Computed values

When neutral V_Ta in TaNb₅C₃ (R3) (36-atom simulation cell) is calculated with r2SCAN+SOC, the density of states within about 0.4 eV of the Fermi energy is 0.483 states/eV per atom.

When IrRh₄Al₅ (P4/mmm) is calculated with r2SCAN+D3(BJ)+SOC (remark: doubtful: it includes the strain energy of another functional's geometry), the E_form is -1.2 eV per atom.

We ran DFT (LDA) on a (100) slab of TiAu₄ (I4/m) (t_film = 12.9 Å) (remark: doubtful: it includes the strain energy of another functional's geometry) and found that its specific surface energy is 2.0 J/m^2.

When BeCN2 (I-4m2) is calculated with DFT (PBEsol), the E_form is -0.5 eV per atom.

We ran DFT (r2SCAN) on Si_C in TiCrC₂ (P6₃/mmc) (substitution level 1/16) and found that its ΔE_sub is 2.8 eV.

We ran r2SCAN-L on Cu6InSn (P-6m2) and found that its computed VBM–CBM gap is 0.0 eV.

When Ag₃RhPt₅ (Fmm2) is calculated with DFT (PBEsol), the density of states within about 0.4 eV of the Fermi energy is 1.205 states/eV per atom, the G_VRH is 67.61 GPa, the Young's modulus (Voigt–Reuss–Hill average) is 183.7 GPa, the highest Γ-point phonon frequency of the simulation cell is 197.4 cm⁻¹, the alloy formation enthalpy from the I4/mmm parent compounds Rh₄Pt₅ and Ag₄Pt₅ is 52.87 meV atom⁻¹ and the Voigt-Reuss-Hill Poisson ratio ν_VRH is 0.359.

When Fe_B (6-fold site) in alpha-rhombohedral boron (substitution level 1/48) is calculated with DFT (r2SCAN) (remark: doubtful: the cell isn't fully relaxed), the total magnetization of the cell is 1 μ_B and the max. atomic spin moment m_s is 0.718 μ_B.

We ran DFT (PBEsol) on HfIrIn (P6̄2m) and found that its E_form is -0.6 eV per atom.

When Ru4IrNi2 (P3m1) is calculated with DFT (PBEsol), the E_form is 0.1 eV per atom.

When a (112̄0) slab of Zr₂TaC₂N (P3m1) (t_film = 4.8 Å) is calculated with DFT (r2SCAN), the ⟨d_NN⟩ is 2.170 Å, the film thickness measured between the outermost atomic centers is 3.290 Å and the minimum nearest-neighbour distance is 2.070 Å.

When Pb₂SnS₂Te (P3̄m1) is calculated with DFT (PBEsol), the lowest optical-branch frequency at the BZ center (negative for an imaginary mode) is 27.13 cm⁻¹.